Computed values

InAl$_2$PAs$_2$ (No. 71) by hybrid DFT (HSE06) -> K$_0$ 91 GPa
TaW$_2$Mo (No. 216) by DFT (LDA) -> K$_0$ 297 GPa
Ti$_3$Ru$_2$PtFe$_3$Al$_3$ (No. 44) by PET-OMat-S (machine-learned potential) -> K$_0$ 190 GPa
Pd$_5$Pb (No. 155) by PET-OMat-S (machine-learned potential) -> K$_0$ 136 GPa
chalcopyrite BeSiP$_2$ by DFT (r2SCAN) -> K$_0$ 100 GPa
Ca$_9$Te$_2$Se (No. 12) by MACE-MPA-0 (machine-learned potential) -> K$_0$ 21 GPa
BaRuCdH$_6$ (No. 8) by PET-OMAD-S+D3(BJ) (machine-learned potential) -> K$_0$ 59 GPa
ScBiS2 (P1) by PET-MAD-S 1.6 (machine-learned potential) (remark: doubtful) -> K$_0$ 37 GPa
ScInCO (P63mc) by MACE-MPA-0 (machine-learned potential) -> K$_0$ 110 GPa
La$_3$O$_2$S (No. 164) by MACE-MPA-0 (machine-learned potential) -> K$_0$ 100 GPa
ScTiAuGa (P4mm) by MACE-MPA-0 (machine-learned potential) -> K$_0$ 101 GPa
NaAgF$_2$ (No. 11) by PET-MAD-S 1.6 (machine-learned potential) -> K$_0$ 63 GPa
CsZnSb (No. 187) by PET-MAD-S 1.6 (machine-learned potential) -> K$_0$ 25 GPa
La$_2$Si$_2$Te (No. 166) by PET-OMat-S (machine-learned potential) -> K$_0$ 62 GPa
SrScSb (No. 139) by DFT-PBEsol -> K$_0$ 47 GPa
Nb$_5$Ga (No. 10) by DFT-PBEsol (remark: doubtful: it relaxed to a cell whose proportions differ from the given one's by over 8%) -> K$_0$ 177 GPa
K$_2$Mg$_2$PSb (No. 99) by PET-MAD-S 1.6 (machine-learned potential) -> K$_0$ 28 GPa
Pb$_2$Zn$_2$Se$_3$Te (No. 6) by DFT-PBEsol -> K$_0$ 44 GPa
CdHgZn$_3$Te$_5$ (No. 160) by Stillinger-Weber (force field) -> K$_0$ 49 GPa
Co2Ir (P-6m2) by DFT-PBEsol (remark: not the ground state) -> K$_0$ 262 GPa
In$_3$GaN$_2$As$_2$ (No. 156) by DFT-PBEsol -> K$_0$ 84 GPa
Mg$_2$V$_2$O$_7$ (No. 12) by PET-MAD-S 1.6+D3(BJ) (machine-learned potential) -> K$_0$ 112 GPa
Cd4Hg4S7Se (P3m1) by PET-OMAD-S (machine-learned potential) -> K$_0$ 58 GPa
V$_4$SnTe$_8$ (No. 216) by DFT-PBEsol -> K$_0$ 55 GPa